Simulation summary

α-cristobalite SiO2(101) with 4.9 single silanols per nm², band of the symmetric C-H stretch of CH3 bonded to Al (2 modes per cell) at the reacting site after the step Hf-O-H* + AlMe3 → Hf-O-AlMe2* + CH4 (earlier: HfCl4 binds at O-H and loses Cl as HCl, then H2O replaces the grafted group's Cl with OH, releasing HCl (three times)), 1.6 nm² cell by r2SCAN+rVV10 (remark: such values missed their lab check in r2SCAN+rVV10; the product may have lower forms) -> harmonic wavenumber of the band's lowest mode 2980 cm-1, harmonic wavenumber of the band's highest mode 2995 cm-1, harmonic wavenumber (as seen by a field normal to the surface) 2993 cm-1, harmonic wavenumber (as seen by a field parallel to the surface) 2982 cm-1
otherwise hydrogen-covered silicon (110) face, band of the bend of SiH bonded to Ge and two Si (mixed with the bend of SiH bonded to three Si; 2 modes per cell) at the reacting site after the step SiHCl3(g) → SiHCl2* + Cl* (at two bonded surface atoms (bare Ge and bare Ge)), A<sub>cell</sub> = 1.3 nm² by r2SCAN+rVV10 (remark: the product may have lower forms) -> harmonic wavenumber of the band's lowest mode 617 cm-1, harmonic wavenumber of the band's highest mode 631 cm-1